First-principles data

r²SCAN run on D019 Ti3In (No. 194) finished: density of states within about 0.2 eV of the Fermi energy = 0.866 states/eV per atom
GGA-PBEsol run on Pb2FeNbO6 (No. 225), +0.8% uniaxial strain along [110] (remark: not the ground state; doubtful: two programs disagree under PBEsol) finished: density of states within about 0.2 eV of the Fermi energy = 0.194 states/eV per atom
rev-vdW-DF2 run on Hf2VTe6 (C2/m) finished: density of states within about 0.2 eV of the Fermi energy = 0.579 states/eV per atom, spin polarization around the Fermi energy = 60.47 %, largest atomic spin magnetic moment = 1.491 μ_B
r²SCAN run on Pt4NiHg (No. 123), on the lattice of Pt4NiZn finished: density of states within about 0.2 eV of the Fermi energy = 0.556 states/eV per atom, spin polarization around the Fermi energy = -23.50 %, largest atomic spin magnetic moment = 0.997 μ_B, orbital magnetic moment of the most magnetic element = 0.021 μ_B